DFT results

monoclinic Ni$_7$Zn$_3$ in No. 12 | r2SCAN meta-GGA | average Ni Bader charge: -0.12 e | average Zn Bader charge: 0.28 e
K2TlSbCl6 in R3 | r2SCAN+rVV10 | average K Bader charge: 0.87 e | average Tl Bader charge: 0.75 e | average Sb Bader charge: 1.70 e | average Cl Bader charge: -0.70 e
Ti2RhAuAl2 in P-6m2 | r2SCAN meta-GGA | average Ti Bader charge: 1.25 e | average Rh Bader charge: -2.74 e | average Au Bader charge: -2.65 e | average Al Bader charge: 1.45 e
monoclinic Sr$_3$RhSn$_3$ in No. 12 | r2SCAN meta-GGA | average Sr Bader charge: 1.34 e | average Rh Bader charge: -1.18 e | average Sn Bader charge: -0.95 e
hexagonal V$_3$Zn$_3$Al in No. 176 | r2SCAN meta-GGA | average V Bader charge: 0.37 e | average Zn Bader charge: -0.40 e | average Al Bader charge: 0.09 e
orthorhombic Y$_3$RhSi$_2$ in No. 62 | r2SCAN meta-GGA | average Y Bader charge: 1.60 e | average Rh Bader charge: -1.60 e | average Si Bader charge: -1.61 e
ZrTaPd4 in Cmmm | r2SCAN meta-GGA | average Zr Bader charge: 1.79 e | average Ta Bader charge: 1.49 e | average Pd Bader charge: -0.82 e
rhombohedral Sr$_7$CaMn$_4$Fe$_4$O$_{24}$ in No. 160 | r2SCAN+U | average Sr Bader charge: 1.63 e | average Ca Bader charge: 1.65 e | average Mn Bader charge: 2.00 e | average Fe Bader charge: 1.97 e | average O Bader charge: -1.20 e
hexagonal AuGe in No. 194 | r2SCAN meta-GGA | average Au Bader charge: -0.46 e | average Ge Bader charge: 0.46 e
orthorhombic SrMg$_{14}$VO$_{16}$ in No. 47 | r2SCAN+U | average Sr Bader charge: 1.46 e | average Mg Bader charge: 1.74 e | average V Bader charge: 1.46 e | average O Bader charge: -1.71 e
orthorhombic Ba$_3$Rh$_3$Sn in No. 63 | r2SCAN meta-GGA | average Ba Bader charge: 1.11 e | average Rh Bader charge: -1.05 e | average Sn Bader charge: -0.19 e
hexagonal Fe$_4$Pd$_5$ in No. 193 | r2SCAN meta-GGA | average Fe Bader charge: 0.63 e | average Pd Bader charge: -0.51 e